Mg30MnFeO32 (#123)
functional: r2SCAN+U
mean Bader charge (Mg): 1.74 e
mean Bader charge (Mn): 1.46 e
mean Bader charge (Fe): 1.39 e
mean Bader charge (O): -1.72 e

RbTl(SO4)2 (R32)
functional: r²SCAN
mean Bader charge (Rb): 0.92 e
mean Bader charge (Tl): 1.86 e
mean Bader charge (S): 4.06 e
mean Bader charge (O): -1.36 e

NbPtTe5 (#63)
functional: r2SCAN+rVV10
mean Bader charge (Pt): -0.47 e
mean Bader charge (Nb): 1.29 e
mean Bader charge (Te): -0.16 e

Sr2PdZn4Ge3 (P-4m2)
functional: r²SCAN
mean Bader charge (Sr): 1.39 e
mean Bader charge (Pd): -0.70 e
mean Bader charge (Zn): 0.10 e
mean Bader charge (Ge): -0.83 e

LaRh3SiB (#63)
functional: r²SCAN
mean Bader charge (La): 1.60 e
mean Bader charge (Rh): -0.77 e
mean Bader charge (Si): 0.63 e
mean Bader charge (B): 0.10 e

MgTi4Pt5 (P4/mmm)
functional: r²SCAN
mean Bader charge (Mg): 1.60 e
mean Bader charge (Ti): 1.43 e
mean Bader charge (Pt): -1.47 e

Pb5Cu2Cl12 (#12)
functional: r2SCAN+rVV10
mean Bader charge (Pb): 1.35 e
mean Bader charge (Cu): 0.69 e
mean Bader charge (Cl): -0.68 e

Na3Tl(TeO3)2 (#147)
functional: r²SCAN
mean Bader charge (Na): 0.89 e
mean Bader charge (Tl): 0.71 e
mean Bader charge (Te): 2.15 e
mean Bader charge (O): -1.28 e

La2FeAl4Ge2 (#139)
functional: r²SCAN
mean Bader charge (La): 1.27 e
mean Bader charge (Fe): -3.41 e
mean Bader charge (Al): 1.16 e
mean Bader charge (Ge): -1.89 e

SrCu3Hf4O12 (#204)
functional: r2SCAN+U
mean Bader charge (Sr): 1.58 e
mean Bader charge (Cu): 1.20 e
mean Bader charge (Hf): 2.72 e
mean Bader charge (O): -1.34 e

La2PtCu3Al4 (#115)
functional: r²SCAN
mean Bader charge (La): 1.51 e
mean Bader charge (Pt): -2.51 e
mean Bader charge (Cu): -1.64 e
mean Bader charge (Al): 1.11 e

CrGeOS (#38)
functional: r2SCAN+rVV10
mean Bader charge (Cr): 1.36 e
mean Bader charge (Ge): 0.87 e
mean Bader charge (O): -1.28 e
mean Bader charge (S): -0.95 e